Simulation summary

crystal & space group & method & remark & result \\
\hline
Cd4Te3S & Pmm2 & r2SCAN + spin-orbit coupling & The undoped crystal's own electrons and holes change the coefficient by 10 μV/K or more up to 10¹⁸ per cm³ at 900 K, and the second set's often at heavier doping and lower temperature too. Those values hang on the gap, and on giving electrons and holes the same relaxation time. r2SCAN usually makes a gap too narrow. HSE06 gives these bands a gap of 1.15 eV & undoped carriers of each sign (600 K) 4.5e+15 per cm³; undoped carriers of each sign (900 K) 1.3e+17 per cm³ \\
ZrTi2Pt4Sb4 & I-42m & HSE06 + spin-orbit coupling & - & undoped carriers of each sign (900 K) 6.3e+16 per cm³ \\
silver metagermanate & Cmc21 & r2SCAN + spin-orbit coupling & The undoped crystal's own electrons and holes change the coefficient by 10 μV/K or more up to 10¹⁸ per cm³ at 300 K, up to 10²⁰ at 600 K and up to 10²⁰ at 900 K, and the second set's often at heavier doping and lower temperature too. Those values, of which some even have their sign reversed, hang on the gap, and on giving electrons and holes the same relaxation time. r2SCAN usually makes a gap too narrow. HSE06 gives these bands a gap of 1.18 eV & undoped carriers of each sign (300 K) 2.8e+17 per cm³; undoped carriers of each sign (600 K) 8.1e+18 per cm³; undoped carriers of each sign (900 K) 3.3e+19 per cm³ \\
Rb2Au3Tl & Pmma & r2SCAN + spin-orbit coupling & The undoped crystal's own electrons and holes change the coefficient by 10 μV/K or more up to 10²⁰ per cm³ at 300 K, up to 10²⁰ at 600 K and up to 10²¹ at 900 K, and the second set's often at heavier doping and lower temperature too. Those values, of which some even have their sign reversed, hang on the overlap, and on giving electrons and holes the same relaxation time. r2SCAN can close a real gap. HSE06 gives these bands no gap & undoped carriers of each sign (300 K) 1.7e+20 per cm³; undoped carriers of each sign (600 K) 2e+20 per cm³; undoped carriers of each sign (900 K) 2.6e+20 per cm³ \\
Ba5As2OS & Cmc21 & r2SCAN + spin-orbit coupling & The undoped crystal's own electrons and holes change the coefficient by 10 μV/K or more up to 10¹⁸ per cm³ at 900 K, and the second set's often at heavier doping and lower temperature too. Those values hang on the gap, and on giving electrons and holes the same relaxation time. r2SCAN usually makes a gap too narrow. HSE06 gives these bands a gap of 1.12 eV & undoped carriers of each sign (600 K) 1.3e+16 per cm³; undoped carriers of each sign (900 K) 3.9e+17 per cm³ \\
SrGe3S4 & Pm & HSE06 + spin-orbit coupling & - & undoped carriers of each sign (600 K) 5.4e+14 per cm³; undoped carriers of each sign (900 K) 4.5e+16 per cm³ \\
chalcopyrite silver indium telluride & - & r2SCAN + spin-orbit coupling & The undoped crystal's own electrons and holes change the coefficient by 10 μV/K or more up to 10¹⁸ per cm³ at 600 K and up to 10¹⁹ at 900 K, and the second set's often at heavier doping and lower temperature too. Those values, of which some even have their sign reversed, hang on the gap, and on giving electrons and holes the same relaxation time. r2SCAN usually makes a gap too narrow. HSE06 gives these bands a gap of 0.79 eV & undoped carriers of each sign (300 K) 6.5e+14 per cm³; undoped carriers of each sign (600 K) 1.3e+17 per cm³; undoped carriers of each sign (900 K) 1e+18 per cm³ \\
ErAgSi & P-62m & r2SCAN + spin-orbit coupling & The undoped crystal's own electrons and holes change the coefficient by 10 μV/K or more up to 10²¹ per cm³ at 300 K, up to 10²¹ at 600 K and up to 10²¹ at 900 K, and the second set's often at heavier doping and lower temperature too. Those values, of which some even have their sign reversed, hang on the overlap, and on giving electrons and holes the same relaxation time. r2SCAN can close a real gap. In the DFT code and without spin-orbit coupling, HSE06 gives these bands no gap & undoped carriers of each sign (300 K) 2.9e+20 per cm³; undoped carriers of each sign (600 K) 3.5e+20 per cm³; undoped carriers of each sign (900 K) 4.4e+20 per cm³ \\
ScSe2 & C2/m & r2SCAN + spin-orbit coupling & The undoped crystal's own electrons and holes change the coefficient by 10 μV/K or more up to 10¹⁸ per cm³ at 900 K, and the second set's often at heavier doping and lower temperature too. Those values hang on the gap, and on giving electrons and holes the same relaxation time. r2SCAN usually makes a gap too narrow. HSE06 gives these bands a gap of 1.90 eV & undoped carriers of each sign (900 K) 7.5e+16 per cm³ \\
TbIr3B2 & P6/mmm & HSE06 & - & undoped carriers of each sign (300 K) 2.1e+21 per cm³; undoped carriers of each sign (600 K) 2.1e+21 per cm³; undoped carriers of each sign (900 K) 2.2e+21 per cm³ \\
BiCuO2 & C2/m & r2SCAN + spin-orbit coupling & The undoped crystal's own electrons and holes change the coefficient by 10 μV/K or more up to 10¹⁹ per cm³ at 900 K, and the second set's often at heavier doping and lower temperature too. Those values, of which some even have their sign reversed, hang on the gap, and on giving electrons and holes the same relaxation time. r2SCAN usually makes a gap too narrow. HSE06 gives these bands a gap of 1.86 eV & undoped carriers of each sign (600 K) 1.5e+16 per cm³; undoped carriers of each sign (900 K) 6.4e+17 per cm³ \\
Ag2Te4O11 & P-1 & r2SCAN + spin-orbit coupling & The holes are so heavy that they may hop rather than move in bands, which the calculation assumes & undoped carriers of each sign (900 K) 8.5e+15 per cm³ \\